DFT results

DFT-HSE06 gives orthorhombic Ni2RbK3O4 [Amm2, #38] (remark: doubtful: it includes the strain energy of another functional's geometry) an enthalpy of mixing ΔH_mix from the I4/mmm end members Rb2NiO2 and K2NiO2 of 6.330 meV per atom.